Simulation summary

When BiIn3O6 (space group R3, #146) is calculated with DFT (PBE) (remark: without LO-TO splitting), the highest-frequency Γ mode without LO–TO splitting is 547 cm⁻¹.
When GaScNAs (space group P3m1, #156) is calculated with DFT (PBE) (remark: without LO-TO splitting), the highest-frequency Γ mode without LO–TO splitting is 518 cm⁻¹.
When ZrSnC2 (space group P-4m2, #115) is calculated with MACE-MPA-0 (machine-learned potential) (remark: without LO-TO splitting), the highest-frequency Γ mode without LO–TO splitting is 523 cm⁻¹.
When CdHgS2 (space group P-4m2, #115) (uniaxial strain ε = -1% along [110]) is calculated with DFT (PBEsol) (remark: without LO-TO splitting), the highest-frequency Γ mode without LO–TO splitting is 280 cm⁻¹.
We ran DFT (PBEsol) on TiCu (space group P63/mmc) (remark: without LO-TO splitting) and found that its highest-frequency Γ mode without LO–TO splitting is 252 cm⁻¹.
When YH3O3 (space group P6_3, #173) is calculated with DFT (PBEsol) (remark: without LO-TO splitting), the highest-frequency Γ mode without LO–TO splitting is 3600 cm⁻¹.
We ran DFT (PBE) on BeCdSi2P4 (space group I-4, #82) (at 12 GPa) (remark: without LO-TO splitting) and found that its highest-frequency Γ mode without LO–TO splitting is 609 cm⁻¹.
We ran PET-MAD-S 1.6 (machine-learned potential) on InB2P3 (space group R3, #146) (remark: without LO-TO splitting) and found that its highest-frequency Γ mode without LO–TO splitting is 753 cm⁻¹.